Calculated properties

ZrAgGa2 (space group P4/mmm); LAK; DOS near EF (about ±0.2 eV) 0.326 states/eV per atom; mean carrier speed at the Fermi energy 6.914 10⁵ m/s
Al₄Pb (space group I4/m); r2SCAN+rVV10; DOS near EF (about ±0.2 eV) 0.422 states/eV per atom
3R-NbSe₂, (0001) biaxial strain, ε∥ = +1%, ε⊥ = 0; LAK; DOS near EF (about ±0.2 eV) 0.946 states/eV per atom; mean carrier speed at the Fermi energy 2.218 10⁵ m/s
RuIrCu (space group P4/nmm); r²SCAN; DOS near EF (about ±0.2 eV) 0.725 states/eV per atom; directionally averaged bare plasma frequency 6.223 eV; Drude plasma frequency for light polarized in the basal plane 6.825 eV; bare c-axis plasma frequency ωp,c 4.800 eV; (ρλ)_avg over directions 7.074 10⁻¹⁶ Ω m²; product of resistivity and electron mean free path in the ab plane 5.834 10⁻¹⁶ Ω m²